Calculated properties

Compound  Symmetry  System  Theory  Remark  Result
indium gallium aluminum antimonide (In₃GaAl₂Sb₆)  P2, no. 3  neutral Va(Sb) (next to 1 Al, 1 Ga and 2 In), 24-atom cell, from the pure elements  PBEsol  -  E_form 2.36 eV
VMo₁₁ intermetallic  Immm, no. 71  (001) facet, 13.2 Å film  HSE06  -  work function Φ 4.58 eV
cobalt boride (Co₂B)  I4/mcm, no. 140  (100) facet, 7.4 Å film  r2SCAN  doubtful  work function Φ 4.03 eV
CdHg₃Se₂Te₂  R3m, no. 160  -  Stillinger-Weber (force field)  -  single-crystal elastic constant C44 16.29 GPa; Poisson's ratio from the Hill-averaged bulk and shear moduli 0.329; longitudinal wave velocity of the polycrystalline aggregate 3.048 km s⁻¹; shear sound speed (polycrystalline) 1.540 km s⁻¹; θ_D from the mean sound velocity 164.0 K
Zr4NO  I41md  -  PBEsol  -  heat of formation -1.66 eV/atom
ZrTiN  Pmmn  -  r2SCAN+SOC  -  density of states within about 0.2 eV of the Fermi energy 0.676 states/eV per atom
Ti₂Ga₃ intermetallic  P4/m, no. 83  (100) facet, 9.3 Å film  HSE06  -  work function Φ 4.05 eV
HfRh₆Sn intermetallic  P4/mmm, no. 123  Pb(Sn), 1 in 4  r2SCAN  -  lattice constant a 3.930 Å; lattice parameter c 7.857 Å; average distance from the impurity site to the 12 nearest atoms 2.812 Å; volume change per atom 0.614 %
niobium platinum silicide (NbPtSi)  Pnma, no. 62  (110) facet, 6.6 Å film  HSE06  -  work function Φ 4.42 eV
HKO₃Se  P-1, no. 2  (110) facet, 10.0 Å film  r2SCAN+D4  -  ionization energy 6.74 eV
SrPtGa3  I4mm  Ag substituting for Pt, 1 in 5  r2SCAN  -  density of states within about 0.4 eV of the Fermi energy 0.389 states/eV per atom
AlSnS2  R-3m  neutral S-on-Al antisite, 28-atom cell, from the pure elements  LDA  doubtful: it includes the strain energy of another functional's geometry  E_form 3.48 eV
Cl₃CrFTl₂  Immm, no. 71  -  HISS  -  theoretical bandgap 2.17 eV
Ni₃Ga₇ intermetallic  Im-3m, no. 229  neutral Va(Ni), 40-atom cell, Ga-rich  r2SCAN  -  E_form 0.48 eV
Ta4Mo  -  (001) film, about 8 Å thick ({100} on the underlying cubic axes), with V for the outermost Ta  TM  -  density of states within about 0.2 eV of the Fermi energy 1.166 states/eV per atom
NbIr2  I41/amd  -  v2-sregTM  -  density of states within about 0.4 eV of the Fermi energy 0.606 states/eV per atom
scandium zirconium sulfide (ScZrS₃)  P-6c2, no. 188  -  HISS  -  theoretical bandgap 0.00 eV
silver copper indium sulfide (Ag₂CuInS₄)  I-4, no. 82  (100) facet, 8.4 Å film  LDA  -  work function Φ 5.37 eV
calcium palladium manganese germanide (CaPdMnGe₂)  I-4m2, no. 119  (100) facet, 8.3 Å film  SevenNet-0 (machine-learned potential)  -  surface energy γ 0.84 J/m2
Br₂Cs₂I₄Nb  C2/m, no. 12  -  PET-OMat-S (machine-learned potential)  -  volume per atom 44.9 Å^3/atom
zinc tin antimonide (ZnSnSb₂)  I-42d, no. 122  Mg(Zn), 1 in 10  HSE06  -  substitutional energy -0.26 eV
Ta5Ga3  -  (100) film, about 10 Å thick, with In for the outermost Ga  PBEsol  -  mean NN distance 2.644 Å; thickness d from the bottommost to the topmost atom 9.413 Å; nearest-neighbour distance from a substitution site to the rest of the slab 2.789 Å
Fe3Pt  P63/mmc  -  PBEsol  without LO-TO splitting  highest-frequency Γ mode without LO–TO splitting 289 cm-1
Hf₃RhCo₂ intermetallic  Cmmm, no. 65  (100) facet, 9.0 Å film  SG4  -  surface energy γ 1.80 J/m2
gallium phosphide (GaP)  -  Co(Ga), 1 in 27  PBEsol  -  theoretical gap between the highest occupied and lowest unoccupied levels 0.000 eV
zirconium niobium aluminum carbide (ZrNbAlC)  P-6m2, no. 187  (11-20) facet, 7.9 Å film  PBEsol  -  surface energy γ 2.45 J/m2
CaSn₂Bi₂ intermetallic  R-3m, no. 166  (10-11) facet, 11.6 Å film  LDA  -  density of states within about 0.2 eV of the Fermi energy 0.469 states/eV per atom
Pd₈ZnIn₂ intermetallic  C2/m, no. 12  -  WC  -  density of states within about 0.4 eV of the Fermi energy 0.481 states/eV per atom
Ta₂Ru₃ intermetallic  I4/mmm, no. 139  -  rMS-RPBEl  doubtful: it includes the strain energy of another functional's geometry  heat of formation -0.25 eV/atom
barium tantalum oxide (Ba₂Ta₂O₇)  C2/m, no. 12  (110) facet, 18.6 Å film  PBEsol  -  theoretical bandgap 3.97 eV
BaTi2HfO6  Pmn21  Y substituting for Ba, 1 in 4  LDA+U  -  total spin moment per cell 9 Bohr magnetons; largest atomic spin magnetic moment 0.997 Bohr magnetons
mercury zinc oxide (HgZnO₂)  I-42d, no. 122  Ag(Hg), 1 in 8  r2SCAN  -  total spin moment per cell 1 Bohr magnetons; largest atomic spin magnetic moment 0.302 Bohr magnetons